substitutional H on an O site in amorphous indium zinc oxide (In/Zn = 1/3), Zn–H–In bridge in charge state -1, Zn–H 1.64 Å, H–In 2.07 Å, min. H···O separation 2.49 Å by r²SCAN (remark: a learned potential made the glass; this method's wavenumbers just missed their lab check) → highest harmonic wavenumber of H 1465 cm-1, Bader charge of H -0.48 e
t-ZrO2:Tm (P42/nmc) with 6.25% Tm on the cation sublattice and 1.56% charge-compensating V_O on the O sublattice, no applied stress, one SQS realization with cell contents Zr30Tm2O63 by r²SCAN+rVV10 → mean Born effective charge of Tm 3.98 e, mean Born effective charge of Zr 5.42 e, mean Born effective charge of O -2.71 e